Simulation summary

| Compound | Symmetry | System | Theory | Volume [Å³/atom] |
|---|---|---|---|---|
| Ti3SbO2 | P-3m1 | at 3 GPa | PET-OMat-S (machine-learned potential) | 13 |